{"formula": "amorphous InGaZnO₄ generated with a cooling rate of 3 K/ps", "case": "Ga atom (neighbours O at 1.84, 1.84 and 1.87 Å; H at 1.62 Å; nearest metal Ga at 3.01 Å; 1.62 Å from the defect) at an O vacancy holding one H (charge 0; as H on metal; the missing O was bonded to 1 In, 1 Ga and 2 Zn; nearest metals Ga at 2.0 Å, In at 2.1 Å, Zn at 2.1 Å, Ga at 2.9 Å and Zn at 3.3 Å)", "xc": "HSE06 on r2SCAN geometries", "remark": "a learned potential made the glass; this form is never the stable one in HSE06", "spin-up minus spin-down s-electron count in the atomic PAW sphere [electrons]": 0.007, "p-electron spin moment of the atom within its PAW sphere [electrons]": 0.008, "local d spin magnetization in the PAW sphere [electrons]": 0.001}
{"formula": "Ga-Zn-O in the amorphous phase (Ga:Zn at. ratio 1:5)", "case": "O atom (neighbours Ga at 1.81 Å (which has 4 O), Ga at 1.86 Å (3 O), Zn at 1.98 Å (4 O); 3.56 Å from the defect) at an O vacancy holding one H (charge 0; as H on metal; the missing O was bonded to 1 Ga and 3 Zn; nearest metals Zn at 1.6 Å, Ga at 1.9 Å, Zn at 2.3 Å, Zn at 2.3 Å and Ga at 3.2 Å)", "xc": "HSE06 on r2SCAN geometries", "remark": "a learned potential made the glass; it may ionize in a larger cell; this form is never the stable one in HSE06", "spin-up minus spin-down s-electron count in the atomic PAW sphere [electrons]": 0.008, "p-electron spin moment of the atom within its PAW sphere [electrons]": 0.048}
{"formula": "Ga-Zn-O in the amorphous phase (Ga:Zn at. ratio 2:1)", "case": "Ga atom (neighbours O at 1.84, 1.84, 1.84 and 1.92 Å; nearest metal Ga at 3.03 Å; 4.82 Å from the defect) at an O vacancy (charge +1; the missing O was bonded to 2 Ga and 1 Zn; nearest metals Ga at 1.7 Å, Ga at 1.8 Å, Zn at 2.1 Å, Zn at 3.1 Å and Ga at 3.3 Å)", "xc": "LAK on r2SCAN geometries", "remark": "a learned potential made the glass; this form is never the stable one in HSE06", "spin-up minus spin-down s-electron count in the atomic PAW sphere [electrons]": 0.004, "p-electron spin moment of the atom within its PAW sphere [electrons]": 0.002, "local d spin magnetization in the PAW sphere [electrons]": 0.001}